Calculated properties

Li$_{4}$ZnN$_{6}$H$_{12}$ (space group C222$_{1}$, #20) / r2SCAN / elastic modulus c$_{11}$: 37.8 GPa / elastic modulus c$_{12}$: 11.0 GPa / elastic modulus c$_{13}$: 9.9 GPa / elastic modulus c$_{22}$: 61.8 GPa / elastic modulus c$_{23}$: 12.2 GPa / elastic modulus c$_{33}$: 40.0 GPa